Compound  System  Functional  Remark  Result
gas-phase abstraction Ru(dmbd)(CO)3 + OH → Ru(CH3C(CH2)C(CH2)CH2)(CO)3 + H2O  dmbd: 2,3-dimethylbutadiene  ωB97M-V//ωB97X-D3(BJ)  this method missed its lab check on transition metals' reaction enthalpies  enthalpy change of the reaction at 298 K -99.1 kJ/mol; reaction Gibbs energy Δ$_r$G at 100 °C and 1 bar -103.6 kJ/mol; reaction Gibbs energy Δ$_r$G at 200 °C and 1 bar -105.0 kJ/mol; reaction Gibbs energy Δ$_r$G at 300 °C and 1 bar -106.5 kJ/mol; reaction Gibbs energy Δ$_r$G at 400 °C and 1 bar -108.0 kJ/mol
Pt(111) surface carrying 15.0 adsorbed bromine atoms per nm², with no termination before adsorption  reaction 1/2 Br2(g) → Br(surface), cell area 0.80 nm²  r²SCAN+rVV10  this method missed its lab check; a rebuilt layer, which a real surface needn't reach; r2SCAN+rVV10's magnetism here may be an artefact  avg. reaction energy, zero to current coverage -1.07 eV; mean reaction energy between 11.2 nm⁻² and this coverage -0.67 eV
layered hexagonal (held flat) AlN with In on 8.33% of the cation sites, with the dopants filling adjacent basal planes in turn  stress-free, Al44In4N48 cell  HSE06 on r²SCAN+rVV10 geometries  this method missed its lab check  calculated band gap (counting any defect levels) 4.06 eV
initially bare (110)-oriented rutile TiO$_2$ after a surface uptake of 7.8 × 10¹⁴ HCl/cm²  cell area 1.15 nm²  r²SCAN+rVV10  a rebuilt layer, which a real surface needn't reach; sensitive to the slab's thickness  initial-state mean Bader charge of the surface titanium atoms that go on to bond 1 added Cl 2.33 e; mean net atomic charge (Bader) after modification, surface Ti with 1 added Cl neighbours 2.32 e; mean Ti–O back-bond length before modification, for back bonds that stay intact, surface Ti bonded to 1 of the added Cl 1.961 Å; mean Ti–O back-bond length after modification, intact back bonds of surface Ti bonded to 1 added Cl 1.955 Å
single gas-phase pair of neutral Cr and Tc atoms  most stable electronic state found, E = 0 for the dissociated atoms  scalar-relativistic PBE0  not checked against measurements  potential energy of interaction with the atoms 1.2 Å apart 30.75 eV; potential energy of interaction with the atoms 1.3 Å apart 16.16 eV; potential energy of interaction with the atoms 1.4 Å apart 7.764 eV; potential energy of interaction with the atoms 1.5 Å apart 3.240 eV; potential energy of interaction with the atoms 1.6 Å apart 0.913 eV; potential energy of interaction with the atoms 1.8 Å apart -0.769 eV
a-InGaZnO$_4$ (low density, 5.24 g/cc)  Ga atom (bonded to 4 O; 3.88 Å from the defect) at interstitial H (charge -1; as H on metal; nearest metals In at 1.7 Å, Ga at 2.7 Å, Zn at 3.0 Å, Zn at 3.3 Å and Ga at 3.5 Å)  LAK on r²SCAN geometries  such values missed their lab check; a learned potential made the glass; usually not the lowest form at this charge  ⁷¹Ga NMR quadrupolar coupling parameter C_Q -13.8 MHz
amorphous phase of In-Ga-Zn-O with 2:1:1 cation stoichiometry  Zn atom (bonded to 4 O; 3.48 Å from the defect) at an O vacancy (charge 0; the missing O was bonded to 1 In, 1 Ga and 1 Zn; nearest metals Ga at 1.5 Å, In at 1.7 Å, Zn at 2.0 Å, Ga at 3.1 Å and Zn at 3.5 Å)  LAK on r²SCAN geometries  such values missed their lab check; a learned potential made the glass  ⁶⁷Zn quadrupolar coupling constant C_Q 12.2 MHz
single gas-phase pair of neutral O and Ba atoms  lowest-energy spin-unrestricted solution found  scalar-relativistic r²SCAN  -  difference between the numbers of majority- and minority-spin electrons at 0.2 Å 2; difference between the numbers of majority- and minority-spin electrons at 0.3 Å 2; difference between the numbers of majority- and minority-spin electrons at 0.35 Å 2; difference between the numbers of majority- and minority-spin electrons at 0.4 Å 2; difference between the numbers of majority- and minority-spin electrons at 0.5 Å 2; difference between the numbers of majority- and minority-spin electrons at 0.6 Å 0.00
hydroxylated m-HfO$_2$(-111) with 2.3 terminal and 2.3 bridging OH groups per nm²  band of the bend of OH bonded to two Hf (the lower in wavenumber of 2 such; one mode per cell) at the reacting site before the step Mo(CO)6 → Mo(CO)5* + CO, simulation cell of 1.3 nm²  rev-vdW-DF2  not checked against measurements  IR intensity per cell with the field normal to the surface 31 km/mol
(32-51) twin boundary of WC (WC structure)  -  r²SCAN  not checked against measurements  single-crystal cleavage work parallel to the boundary planes 8.55 J/m^2
antipolar orthorhombic (Pbca) Hf0.5Zr0.5O2 with La on 12.5% of the cation sites, Ti on 6.25% of the cation sites and compensating vacancies on 3.12% of the O sites  stress-free, one quasi-random Hf13Zr13La4Ti2O62 cell  GGA-PBEsol  not checked against measurements  relative energy (polar Pca2_1 phase = 0) -13.8 meV per formula unit
gaseous WOCl3(C2H4)  name: trichloro(ethylene)oxotungsten  ωB97M-V//ωB97X-D3(BJ)  not checked against measurements  adiabatic EA 3.28 eV
β-Si3N4(0001) with 6.0 NH2 and 6.0 NH per nm²  etch step (*N)2(*NH)Hf(NH2) + HF(g) + H2O(g) → (*N)2(*NH)HfF + H2O(g) + NH3(g) (HF replacing NH2, with H2O as the proton's relay; Hf in place of the reacting Si atom; the site also has a dative bond to *NH), 1.50 nm² cell  HSE06-D3(BJ)//r²SCAN+rVV10  r2SCAN+rVV10 missed its lab check on barriers; a barrierless path may exist; a higher saddle may lie on the way; the saddle covers only a later part of the step; the saddle may be that of another motion  energy barrier measured from the path's initial state 0.34 eV; E$_{TS}$ (relative to separated reactants) -2.00 eV; largest forward energy span between any two states of the reaction profile, including desorption 1.04 eV
amorphous In-Ga-Zn oxide (In:Ga:Zn = 5:1:3)  H atom (neighbours In at 2.02 Å (which has 5 O), In at 2.03 Å (4 O); nearest O at 2.48 and 2.77 Å) at interstitial H (charge -1; as H on metal; nearest metals In at 2.0 Å, In at 2.0 Å, Zn at 2.4 Å, Zn at 2.8 Å and In at 3.6 Å)  r²SCAN  such values missed their lab check, which had only other elements; a learned potential made the glass; usually not the lowest form at this charge; the sign means little, as η is near 1  C_Q(²H) -0.024 MHz; quadrupolar asymmetry parameter η$_Q$ 0.94
the gas-phase dissociation Hf(SiH3)Cl3 → Hf(SiH3)Cl2 + Cl  -  PBE0-D3(BJ)//ωB97X-D3(BJ)  not checked against measurements  bond dissociation energy at 0 K 5.39 eV
acetone adsorbed on bare RuAl(110)  coverage 1.00 per nm², intact  r²SCAN+rVV10  this method missed its lab check  E$_{slab}$+ads − E$_{slab}$ − E$_{ads}$,free -1.48 eV
substitutional gold on an tantalum site in a-Ta$_4$N$_5$  avg. over sites  PBEsol on r²SCAN geometries  not checked against measurements; a learned potential made the glass; some hops differ from the host atom's; only 1 site gave a value; sites were chosen for an easy hop of the host's atom  activation energy of the vacancy hop relative to that of Ta itself (difference in barriers minus vacancy binding) 0.83 eV
(101) surface of α-cristobalite SiO$_2$ with a single-silanol density of 4.9 nm⁻²  N atom (in a molecule with no bond to the surface; bonded to 2 C and Si; accepting an H bond from O) of intact adsorbed trimethyl(pyrrolidino)silane, surface concentration Γ = 0.61 nm⁻²  r²SCAN ΔSCF on r²SCAN+rVV10 geometries  not checked against measurements  core-level N 1s binding-energy shift (relative to N bonded to 2 C and Si in gaseous SiMe3(NC4H8)) 0.77 eV; initial-state part of the N 1s shift (relative to N bonded to 2 C and Si in gaseous SiMe3(NC4H8)) 1.50 eV; final-state (screening) part of the N 1s shift (relative to N bonded to 2 C and Si in gaseous SiMe3(NC4H8)) -0.73 eV
surface reaction SiI$_4$_ads → SiI$_3$_ads + I_ads on C54-type TiSi$_2$(131) terminated by both Si and Ti atoms (axis convention a < b < c)  -  harmonic transition-state theory on r²SCAN+rVV10//rev-vdW-DF2  the same calculation in rev-vdW-DF2 missed its lab check on barriers; it probably has a faster way to split; no saddle, as the path falls straight to the products; a reactant or product has no intact minimum  log10 of the reverse reaction rate per site in s⁻¹ at unit coverages and 300 °C -0.6
amorphous As2Se3  reaction As-As + H2O → As-OH + H-As of one molecule with one As-As bond, at the bond with the lowest transition state found  r²SCAN+rVV10  barely checked against measurements; a learned potential made the glass; probably about 0.2 eV too low, to judge by coupled cluster on molecules; a higher saddle may lie on the way  transition-state energy above the molecule's lowest state beside the bond 1.23 eV
amorphous Ga$_2$O$_3$  Ga atom (neighbours O at 1.83, 1.86, 1.87 and 1.87 Å; nearest metal Ga at 2.78 Å; 4.01 Å from the defect) at an O vacancy (charge +1; the missing O was bonded to 3 Ga; nearest metals Ga at 1.7 Å, Ga at 2.0 Å, Ga at 2.3 Å, Ga at 3.1 Å and Ga at 3.6 Å)  HSE06 on r²SCAN geometries  not checked against measurements; a learned potential made the glass; this method's Ga and In couplings were 30 to 70% too small in two measured radicals; the isotropic part lacks core polarization; this form is never the stable one in HSE06  isotropic average Tr(A)/3 of the ⁶⁹Ga hyperfine tensor 86.0 MHz; ⁶⁹Ga principal hyperfine coupling (smallest in magnitude) 83.0 MHz; ⁶⁹Ga hyperfine coupling A$_{yy}$ (intermediate-magnitude principal value) 83.0 MHz; largest-magnitude principal component of the gallium-69 hyperfine interaction 91.0 MHz
Cu(111) surface carrying 6.1 adsorbed hydrogen atoms per nm², with no termination before adsorption  cell area 0.66 nm²  r²SCAN+rVV10  from a provisional projection  avg. H-Cu ICOHP (fcc hollow, added H bonded to 3 Cu) -1.32 eV; average order of the H–Cu bonds as given by ICOBI for added hydrogen occupying an fcc hollow and attached to 3 Cu 0.17
La-substituted GaN in the layered hexagonal phase, kept flat, with La at 33.3% cation-site occupancy  zero stress, one Ga$_{32}$La$_{16}$N$_{48}$ special quasirandom structure (SQS)  GGA-PBEsol  not checked against measurements  a-axis lattice constant 3.587 Å; c-axis length 5.274 Å
amorphous In-Ga mixed oxide with a molar In-to-Ga ratio of 1:1  Ga atom (neighbours O at 1.84, 1.88, 1.90 and 2.08 Å; nearest metal Ga at 2.85 Å; 2.0 Å from the defect) at an O vacancy (charge +1; the missing O was bonded to 1 In and 2 Ga; nearest metals Ga at 1.7 Å, Ga at 2.0 Å, In at 2.3 Å, In at 3.5 Å and In at 3.5 Å)  HSE06 on r²SCAN geometries  a learned potential made the glass; this form is never the stable one in HSE06  s-like net spin within the atom's PAW radius 0.042 electrons; p spin population ρ$_p$ inside the atom's PAW sphere 0.050 electrons; d contribution to the atomic spin moment inside the PAW sphere 0.013 electrons